DFT results

## Mo1 Zn3(1 1 1) (space group Pm-3m), 8.8 Å thick film
r2SCAN results
average nearest-neighbor distance: 2.617 Å
slab thickness between the outermost nuclei: 6.870 Å
shortest interatomic distance: 2.577 Å

## O6 Sn1 V2(11-20) (space group P-31m), 7.3 Å thick film
r2SCAN results
average nearest-neighbor distance: 1.810 Å
slab thickness between the outermost nuclei: 6.690 Å
shortest interatomic distance: 1.656 Å

## K2Se5 (space group C2/m), (110) surface, 12.3 Å film
HSE06 results
average nearest-neighbor distance: 2.620 Å
slab thickness between the outermost nuclei: 10.32 Å
shortest interatomic distance: 2.347 Å

## Ge3 Mo4 V1(1 0 1) (space group I4/mcm), 10.9 Å thick film
r2SCAN results
average nearest-neighbor distance: 2.559 Å
slab thickness between the outermost nuclei: 9.525 Å
shortest interatomic distance: 2.450 Å